Computed values

Calculations on Fe$_{3}$CoSn$_{8}$ [P422] with PBEsol+DMFT yield a largest screened d-shell local moment in the paramagnetic phase of 1.597 μ_B, a maximum equal-time d-shell moment of 2.202 μ_B and a mass enhancement factor of 3.469.
With RS-DDH, we obtain for Mg2HgZn2Se5 [R3m] (on the lattice of Mg2HgZn2S5) a calculated smallest direct gap of 2.091 eV.
With DFT-r2SCAN, we obtain for GaAl2N3 [I4/mmm] (at 10 GPa) a lowest zone-center optical phonon frequency (negative if imaginary) of 215.7 cm-1, a mean phonon thermal conductivity κ$_{ph}$ at a temperature of 300 K of 40.64 W/mK, a lattice thermal conductivity κ$_{⊥}$ (normal to c) at 300 K of 45.92 W/mK and an average lattice thermal conductivity of the isotopically pure crystal at 300 K of 41.07 W/mK.
With DFT (LDA), we obtain for shandite-type Ni$_{3}$In$_{2}$Se$_{2}$ (under 4 GPa) an electronic density of states near the Fermi level (within about 0.2 eV) of 0.527 states/eV per atom.